Simulation summary

[r²SCAN+U] Cs2Li2NiF6 (space group C2/m): net magnetic moment μ = 0.2 μ_B/atom